With r2SCAN meta-GGA, we obtain for Cu2Ga2NiPdZr2 [P-4m2] a plasma frequency of 3.47 eV, a rms Fermi velocity of 4.53 ×10⁵ m/s, a resistivity times mean free path of 19.2 ×10⁻¹⁶ Ω m², a lowest plasma frequency of 3.37 eV, a highest plasma frequency of 3.51 eV and a resistivity times mean free path along best axis of 18.6 ×10⁻¹⁶ Ω m².

Calculations on CrO6Ta2 [C2/m] with r2SCAN+U yield a hole mass (along b) of 9.4 m_e.

With r2SCAN meta-GGA, we obtain for Nb2Ni2Ru [P4/mbm] a unscreened plasma energy of free electrons of 3.49 eV, a least unscreened plasma energy over polarisations of 2.93 eV, a lowest plasmon of 14.32 eV, a sunlight absorbed by an opaque piece of 40 %, a daylight through a 10 nm film of 12 % and a width of hyperbolic range of 0.00 eV.

With r2SCAN+rVV10, we obtain for AgI2Tl [I4/mcm] a bulk over shear modulus of 2.48, a longitudinal sound speed of 2.31 km/s, a transverse sound speed of 1.18 km/s, a mean sound speed of 1.33 km/s, a Debye temperature of 123 K and a minimum lattice thermal conductivity of 0.25 W/(m K).